YScAuAg (space group P4mm, No. 99)
functional: DFT (PBEsol)
resistivity times mean free path, ρλ (mean over directions): 12.78 10⁻¹⁶ Ω m²
resistivity times mean free path, ρλ (in the basal plane): 11.01 10⁻¹⁶ Ω m²
resistivity times mean free path, ρλ (along c): 18.83 10⁻¹⁶ Ω m²
Poisson's ratio (Hill average): 0.329
longitudinal speed of sound in a polycrystal: 4.025 km/s
transverse speed of sound in a polycrystal: 2.033 km/s

ZrHfRu (space group I4mm)
functional: DFT (PBEsol)
resistivity times mean free path, ρλ (mean over directions): 9.571 10⁻¹⁶ Ω m²
resistivity times mean free path, ρλ (in the basal plane): 7.756 10⁻¹⁶ Ω m²
resistivity times mean free path, ρλ (along c): 17.99 10⁻¹⁶ Ω m²
Poisson's ratio (Hill average): 0.302
longitudinal speed of sound in a polycrystal: 4.710 km/s
transverse speed of sound in a polycrystal: 2.509 km/s